Task: estimate the MVS result for the LiVSi2O6 pyroxene (001) surface (9.9 Å film).
Answer: magnetization M 0.2 μB per atom

Task: estimate the mTASK result for the tetragonal AuZn4Ga (110) surface (No. 123) (7.3 Å film) (remark: doubtful).
Answer: E_vac − E_F 4.0 eV

Q: What does PBEsol give for monoclinic ZnCd3Hg2O6 (No. 8) (remark: doubtful: the cell and its end members may not have kept one structure)?
A: The energy relative to the composition-weighted average of Cd2HgO3 and Zn2HgO3 in their R-3m forms is 18.14 meV atom⁻¹.

Q: What does PBEsol give for the orthorhombic Tl2PdClBr3 (010) surface (No. 38) (15.2 Å film)?
A: The calculated E_gap is 0.8 eV.